DFT results

We ran MACE-MPA-0 (machine-learned potential) on InGaAl2O6 in Cm (uniaxially strained by -3% along [100]) and found that its volume per atom is 11 Å^3/atom. We ran GGA-PBEsol on Nb2VN3 in C2/m (+2% (001) biaxial strain) and found that its volume per atom is 10 Å^3/atom. When Ag6CS in P-6m2 is calculated with PET-OMAD-S (machine-learned potential), the volume per atom is 16 Å^3/atom. We ran r2SCAN meta-GGA on Ca3Pb in Pm-3m (uniaxially strained by +0.8% along [001]) (remark: doubtful: differences from other cells or methods may come from unequal k-meshes, smearings or other settings) and found that its volume per atom is 32 Å^3/atom. When IrCoAl2 in P4/mmm is calculated with GGA-PBEsol, the volume per atom is 12 Å^3/atom. We ran MACE-MPA-0 (machine-learned potential) on BaSc2B2O7 in R32 and found that its volume per atom is 18 Å^3/atom. We ran GGA-PBEsol on AgCuAl in P3m1 (at a pressure of 9 GPa) and found that its volume per atom is 14 Å^3/atom. When GeBi2Se2Te2 in Imm2 is calculated with GGA-PBE, the volume per atom is 33 Å^3/atom. When Na2OsCl3Br3 in Fmm2 is calculated with MACE-MPA-0 (machine-learned potential), the volume per atom is 31 Å^3/atom. When Re4As6S3 in R3m is calculated with GGA-PBEsol, the volume per atom is 18 Å^3/atom. We ran GGA-PBEsol on PtPdSi2 in Pmn2_1 (uniaxially strained by +0.5% along [100]) and found that its volume per atom is 15 Å^3/atom. We ran PBE+U on hexagonal CsMnF3 in P6_3/mmc and found that its volume per atom is 18 Å^3/atom.